Calculations on Ni₅LaSr₉O₂₀ (space group Cmmm) with DFT-r2SCAN yield a density of 5.74 g/cm^3, an E_hull (compound itself excluded from the hull) of 36 meV/atom, a cohesive energy of the solid of 5.15 eV atom⁻¹ and a total density of states (TDOS) at E_F of 0.32 per eV per atom.

Calculations on Hg₂Te (space group R3m) with r²SCAN+rVV10 yield a ΔE_f of -0.06 eV atom⁻¹.